Formula; Symmetry; Theory; Calculated least direct gap [eV]
Na2O2; P-62m; r2SCAN+rVV10; 2.93